Compound & System & Functional & Remark & Result \\
\hline
amorphous SiO2 with 4.1 OH per 100 Å² of surface & MoCl5 adsorbed on a full inhibitor layer of bis(dimethylamino)dimethylsilane (bound by SiMe2(NMe2)2 + H* → SiC4H12N* + C2H7N; 2.1 per nm²), 1.45 nm² cell, gas at 10 Pa & transition-state theory on optB88-vdW//r²SCAN+rVV10 & not checked against measurements; one patch of a glass that a learned potential made; the slab has a lower form; with estimated vibrations & log10(θ) at adsorption-desorption equilibrium for the intact molecule, 400 °C, reactions ignored -6.6 \\
amorphous HfO2 with 6.7 OH per 100 Å² of surface & tetrakis(dimethylamido)hafnium adsorbed on a full inhibitor layer of (diethylamino)trimethylsilane (bound by SiMe3(NEt2) + H* → SiC3H9* + C4H11N; 2.5 per nm²), 1.19 nm² cell, gas at 10 Pa & transition-state theory on r²SCAN+rVV10 & not checked against measurements; one patch of a glass that a learned potential made; with estimated vibrations & log10(θ) at adsorption-desorption equilibrium for the intact molecule, 250 °C, reactions ignored -7.6 \\